Simulation summary

Compound & System & Method & Average dynamical charge of Zr, Born (transverse) [e] & Average dynamical charge of O, Born (transverse) [e] \\
\hline
tetragonal P42/nmc phase of ZrO$_{2}$ with 1.56% of the O sublattice left vacant without charge compensation & lattice-matched to the (111) plane of the polar phase at -2% biaxial strain, in its own lowest-energy orientation, Zr$_{32}$O$_{63}$ supercell & r2SCAN+rVV10 & 5.40 & -2.74 \\
P21/c-ZrO$_{2}$ & epitaxial constraint: polar phase (001), biaxial strain +2%, orientation chosen by lowest energy for this phase & r2SCAN+rVV10 & 5.30 & -2.65 \\